DFT results

GGA-PBEsol gives neutral Ta_Al (next to 8 Al, 3 Nb and 1 Ta) in Al₆NbTa (space group C2/m) (24 atoms per supercell) a N(E) within ~0.4 eV of EF of 0.315 states/eV per atom.

GFN1-xTB (tight binding) predicts that neutral Liᵢ in WNbSe₄ (space group Pmmn) (24 atoms per supercell) has a N(E) within ~0.4 eV of EF of 0.457 states/eV per atom.

DFT-LDA gives neutral Hf_Ti in TiAlHf₂C₄ (space group Pmmm) (32 atoms per supercell) a N(E) within ~0.4 eV of EF of 0.295 states/eV per atom.

r²SCAN+rVV10 predicts that Cr_V in β1-V₂H (1-in-24 replacement) has a N(E) within ~0.4 eV of EF of 0.610 states/eV per atom.

DFT-LDA gives neutral V_Cd in SnCd₂Se₃ (space group P3̄m1) (24 atoms per supercell) a N(E) within ~0.4 eV of EF of 0.215 states/eV per atom.

LDA (VWN) gives Al₂NiRu (space group Fm3̄m) a N(E) within ~0.4 eV of EF of 0.364 states/eV per atom.

GGA-PBE predicts that TiGeSi (space group P2/c) has a N(E) within ~0.4 eV of EF of 0.370 states/eV per atom.

PBE+D3(BJ) predicts that PtPdTe₂ (space group R3m) has a N(E) within ~0.4 eV of EF of 0.480 states/eV per atom.

GGA-PBEsol predicts that Si3C2Ge (space group P3m1) has a N(E) within ~0.4 eV of EF of 0.192 states/eV per atom.

GGA-PBE gives neutral V_P (site 2 of 2) in Ti₂P (space group P6̄2m) (27 atoms per supercell) (remark: doubtful) a N(E) within ~0.4 eV of EF of 0.711 states/eV per atom.

DFT-LDA gives Al₃Mg (space group Cmmm) (remark: doubtful: the k-mesh, or the interpolation on it, may be too coarse) a N(E) within ~0.4 eV of EF of 0.353 states/eV per atom.

r²SCAN predicts that Mo2Pt4NiSi5 (space group Pm) has a N(E) within ~0.4 eV of EF of 0.433 states/eV per atom.

r²SCAN predicts that neutral Niᵢ in Ni₃RuSi₈ (space group Cmmm) (24 atoms per supercell) has a N(E) within ~0.4 eV of EF of 0.246 states/eV per atom.

r²SCAN gives a neutral Ni-on-Al antisite (site 2 of 2) in PtNiAl2 (space group I4/mmm) (32-atom cell) a N(E) within ~0.4 eV of EF of 0.447 states/eV per atom.

optB88-vdW predicts that neutral La_Al in AlAuLaMg (space group F4̄3m) (32 atoms per supercell) has a N(E) within ~0.4 eV of EF of 0.528 states/eV per atom.

GGA-PBE predicts that neutral V_Zr (site 5 of 5) in ZrSc (space group P3m1) (40 atoms per supercell) has a N(E) within ~0.4 eV of EF of 1.450 states/eV per atom.